Simulation summary

ZrAsSe (Immm)
functional: r2SCAN+rVV10
volume: 20 A^3/atom

hafnium tantalum oxide (Hf<sub>15</sub>TaO<sub>32</sub>) (P1)
functional: r²SCAN
calculated density: 10.13 g/cm^3
E<sub>hull</sub> (compound itself excluded from the hull): 15 meV atom⁻¹
crystal binding energy relative to isolated atoms: 7.78 eV/atom